An N atom (bonded to 2 Si at 1.74 to 1.76 Å and 1 Ga at 1.90 Å; 3.0 Å from the defect's centre; 1.1 Å into the amorphous Si3N4 from the interface at the Ga face (0001) of GaN) at an N vacancy (charge +1; 1.4 Å into the GaN from the interface at the Ga face (0001) of GaN) in a stack of Si3N4 on the polar faces of GaN was studied in r2SCAN ΔSCF on HSE06 geometries (remark: atoms' shifts narrowly missed their lab check; one small model of the interface), where its N 1s core-level shift relative to the same atom in the defect-free structure equals 0.44 eV.

Within HSE06 ΔSCF on r2SCAN geometries, the S(Ge)–N(Ge) pair in Ge (at the measured lattice, charge +1, atom: N with 3 Ge at 1.94 to 1.95 Å, part of the defect) (remark: such values missed their lab check; one k-point can split like atoms by about 0.3 eV) is found to have a N 1s core-level shift with respect to N_Ge in the -1 charge state of 0.57 eV.

An N atom (in C8H24N4Ta; bonded to 2 C and Ta; one of 3 alike) of reacted Ta(NMe2)5 (split into C8H24N4Ta (on Co and Si) and C2H6N (on Si)) on clean Si-Co-Si trilayer-terminated CoSi₂(111) (coverage 0.91 per nm²) was studied in r2SCAN ΔSCF on r2SCAN+rVV10 geometries (remark: not checked against measurements; other products may be lower), where its N 1s binding energy plus the adsorbate-free surface's work function, minus the mean 1s binding energy of the inequivalent N atoms bonded to 2 C and Ta in gas-phase Ta(NMe2)5 equals 0.43 eV, its initial-state part of the N 1s shift (relative to N bonded to 2 C and Ta in gaseous Ta(NMe2)5, the mean over its unlike such atoms, after adding the adsorbate-free surface's work function) equals 2.56 eV and its final-state (screening) part of the N 1s shift (relative to N bonded to 2 C and Ta in gaseous Ta(NMe2)5, the mean over its unlike such atoms, after adding the adsorbate-free surface's work function) equals -2.13 eV.

An N atom (in a molecule with no bond to the surface; bonded to 2 C and Ta; one of 4 alike) of intact adsorbed Ta(NMe2)5 on SiO₂ (amorphous, 4.1 surface OH per nm²) (coverage 0.69 per nm²) was studied in HSE06 ΔSCF on r2SCAN+rVV10 geometries (remark: not checked against measurements; one small patch, and a learned potential made the glass; the surface is metastable, as it has a lower form; at best metastable, as a reacted form is lower), where its core-level N 1s binding-energy shift (relative to N bonded to 2 C and Ta in gaseous Ta(NMe2)5, 1.45, 1.45 and 2.04 Å from its heavy neighbours) equals -0.09 eV.

Within PBEsol ΔSCF on HSE06 geometries, an N atom (bonded to 3 Si at 1.72 to 1.93 Å; 1.9 Å from the defect's centre; 1.3 Å into the amorphous Si3N4 from the interface) at a Si dangling bond (backed by three N) (charge -1; 2.3 Å into the amorphous Si3N4 from the interface) in a stack of SiO₂/Si₃N₄ (model 2) (remark: atoms' shifts narrowly missed their lab check; one small model of the interface) is found to have a N 1s XPS peak shift toward higher binding energy from the average position inside the amorphous Si₃N₄ before the defect is introduced of -1.06 eV, a N 1s ΔBE (initial-state part, ref. mean BE inside a-Si₃N₄ without the defect) of -0.86 eV and a final-state relaxation component of the nitrogen 1s photoemission shift from the average line inside the amorphous Si₃N₄ before the defect is introduced of -0.20 eV.

An N atom (in C6H18HfN3; bonded to 2 C and Hf; accepting an H bond from O; one of 3 alike) of the adsorbed product of the step O-H* + Hf(NMe2)4 → O-Hf(NMe2)3* + HNMe2 on 4H-SiC(0001) surface with one OH bonded to each topmost Si atom (coverage 1.02 per nm²) was studied in HSE06 ΔSCF on r2SCAN+rVV10 geometries (remark: not checked against measurements; an idealized termination; the product may have lower forms), where its core-level shift (CLS) of N 1s referenced to the N atom with 2 C and one Hf as nearest neighbors in an isolated Hf(NMe2)4 molecule equals -0.68 eV.

Within PBEsol ΔSCF on r2SCAN geometries, Pt(Si) in β-Si₃N₄ (charge 0, atom: N with 2 Si at 1.70 to 1.71 Å and 1 Pt at 1.88 Å, 1.9 Å from the defect) (remark: such values missed their lab check) is found to have a N 1s core-level shift relative to the same site in the perfect crystal of -0.11 eV and a N 1s core-level shift with respect to the site-averaged pristine bulk value of -0.39 eV.

Within PBEsol ΔSCF on r2SCAN geometries, the V(Ga)–Ge(Ga) pair in GaN (charge -2, atom: N with 1 Ge at 1.79 Å and 2 Ga at 1.88 Å, 1.8 Å from the defect) (remark: such values missed their lab check) is found to have a N 1s core-level binding energy shift from the defect-free crystal of -1.39 eV.

The V(N)–B(Al) pair in AlN (charge +1, atom: N with 1 B at 1.53 Å and 3 Al at 1.96 to 1.98 Å, 1.5 Å from the defect) was studied in PBEsol ΔSCF on r2SCAN geometries (remark: such values missed their lab check), where its N 1s core-level binding energy shift from the defect-free crystal equals 1.22 eV.

Within PBEsol ΔSCF on HSE06 geometries, an N atom (bonded to 1 H at 1.04 Å, 2 Si at 1.78 to 1.89 Å and 1 Ga at 2.19 Å; 3.2 Å from the defect's centre; 1.5 Å into the amorphous Si3N4 from the interface at the metal face (0001) of Al0.25Ga0.75N) at interstitial H (charge +1; 1.5 Å into the amorphous Si3N4 from the interface at the metal face (0001) of Al0.25Ga0.75N) in a stack of Si₃N₄/Al₀.₂₅Ga₀.₇₅N (polar faces) (remark: atoms' shifts narrowly missed their lab check; one small model of the interface; includes this model's interface dipole) is found to have a N 1s core-level shift relative to the mean binding energy inside defect-free Al₀.₂₅Ga₀.₇₅N of 1.58 eV, an initial-state term of the N 1s XPS chemical shift, measured from the mean peak position within the Al₀.₂₅Ga₀.₇₅N layer of the defect-free model of 1.09 eV and a final-state contribution to the N 1s binding-energy shift relative to the mean line inside defect-free Al₀.₂₅Ga₀.₇₅N of 0.49 eV.

An N atom (bonded to 2 C and Si; accepting an H bond from O) of intact adsorbed SiMe2(NMe2)2 on Al₂O₃ (amorphous, 7.2 surface OH per nm²) (coverage 0.90 per nm²) was studied in PBEsol ΔSCF on r2SCAN+rVV10 geometries (remark: not checked against measurements; one small patch, and a learned potential made the glass; the surface is metastable, as it has a lower form), where its change in N 1s binding energy from that of N bonded to one Si and 2 C in bis(dimethylamino)dimethylsilane vapour equals 0.88 eV.

An N atom (bonded to 2 C, and to Al of the surface) of intact adsorbed pyridine on clean Al(111) (coverage 0.91 per nm²) was studied in PBEsol ΔSCF on r2SCAN+rVV10 geometries (remark: not checked against measurements), where its core-level N 1s binding-energy shift (relative to N bonded to 2 C in gaseous pyridine, after adding the adsorbate-free surface's work function) equals -1.13 eV.

An N atom (bonded to 1 H at 1.01 Å and 2 Si at 1.73 to 1.75 Å; bonded to the added H; 0.7 Å into the 4H-SiC from the interface) at a Si vacancy with added 4 H (charge 0; 1.9 Å into the 4H-SiC from the interface) in a stack of nitrided 4H-SiC(11-20)/SiO₂ stack was studied in HSE06 ΔSCF (remark: atoms' shifts narrowly missed their lab check; one small model of the interface), where its N 1s core-level shift relative to the same atom in the defect-free structure equals 0.50 eV.

An N atom (bonded to 2 C and Al; one of 3 alike) of intact adsorbed Al(NMe2)3 on (2×2)-O/Ru(0001) (0.25 ML, hcp hollow) (coverage 0.99 per nm²) was studied in PBEsol ΔSCF on r2SCAN+rVV10 geometries (remark: not checked against measurements), where its core-level N 1s binding-energy shift (relative to N bonded to 2 C and Al in gaseous Al(NMe2)3, after adding the adsorbate-free surface's work function) equals -0.48 eV.

Within PBEsol ΔSCF on r2SCAN+rVV10 geometries, an N atom (bonded to H, C and N, and to Mo of the surface) of intact adsorbed benzotriazole on clean Mo(110) (coverage 0.89 per nm²) (remark: not checked against measurements) is found to have a core-level N 1s binding-energy shift (relative to N bonded to H, C and N in gaseous benzotriazole, after adding the adsorbate-free surface's work function) of -1.58 eV.

An N atom (in C2H6N; bonded to 2 C, and to Mg of the surface) of the adsorbed product of the step SiMe3(NMe2) → SiMe3* + NMe2* on bare MgO(100) (coverage 0.71 per nm²) was studied in PBEsol ΔSCF on r2SCAN+rVV10 geometries (remark: not checked against measurements; the product may have lower forms), where its shift in nitrogen 1s binding energy from its value for N bonded to 2 C and one Si in N,N-dimethyltrimethylsilylamine vapour equals -3.20 eV.